Calculated properties

Within WC, the point defect Sn_Zr^{×} (site 2 of 2) in orthorhombic Zr2Sn (Pnma) (calculated in a cell of 24 atoms) is found to have a density of states within about 0.4 eV of the Fermi level of 0.795 states/eV per atom. The point defect v_B^{×} in orthorhombic PuReB2 (Pnma) (calculated in a cell of 32 atoms) was studied in PBEsol, where its density of states within about 0.4 eV of the Fermi level equals 1.393 states/eV per atom, its spin polarisation near the Fermi level equals -0.65 %, its net spin moment of the cell equals 0.256 μB and its largest spin moment on one atom equals 3.948 μB. Within vdW-DF-cx, monoclinic Y4O2IBr3 (Cm) is found to have a density of states within about 0.4 eV of the Fermi level of 0.526 states/eV per atom. The point defect Ti_Mn in CrB-type MnB (1-in-12 replacement) was studied in PBEsol, where its density of states within about 0.4 eV of the Fermi level equals 0.643 states/eV per atom, its spin polarisation near the Fermi level equals 18.80 %, its net spin moment of the cell equals 15.97 μB and its largest spin moment on one atom equals 1.616 μB. rhombohedral Hf3Nb3Si2 (R-3) was studied in BEEF-vdW, where its density of states within about 0.4 eV of the Fermi level equals 1.017 states/eV per atom. Within EV93, the point defect Sn_Nb in tetragonal NbW3 (P42/mmc) (1-in-8 replacement) is found to have a density of states within about 0.4 eV of the Fermi level of 0.590 states/eV per atom. Within r²SCAN, a neutral V vacancy in V2Te3 (R-3c) (30-atom cell) is found to have a density of states within about 0.4 eV of the Fermi level of 0.792 states/eV per atom, a spin polarisation near the Fermi level of 1.10 %, a net spin moment of the cell of 1.948 μB and a largest spin moment on one atom of 2.228 μB. orthorhombic In7GeN6As2 (Pmm2) (far configuration) was studied in PBEsol, where its density of states within about 0.4 eV of the Fermi level equals 0.121 states/eV per atom. Within LDA, the point defect Ga_Al in monoclinic Nb5Al (C2/m) (1-in-4 replacement) is found to have a density of states within about 0.4 eV of the Fermi level of 0.938 states/eV per atom. Within mBEEF, the point defect H_i^{×} in rhombohedral Ca2Pd3Bi (R-3m) (calculated in a cell of 24 atoms) is found to have a density of states within about 0.4 eV of the Fermi level of 0.414 states/eV per atom. cubic Hf3V (Fm-3m) was studied in r²SCAN (remark: doubtful: the run may have ended in a false, metastable or unconverged electronic or spin state), where its density of states within about 0.4 eV of the Fermi level equals 1.854 states/eV per atom and its largest spin moment on one atom equals 0.000 μB. The point defect Ga_Si in trigonal W2Mo4C5Si (P3m1) (1-in-4 replacement) was studied in rev-vdW-DF2, where its density of states within about 0.4 eV of the Fermi level equals 0.364 states/eV per atom.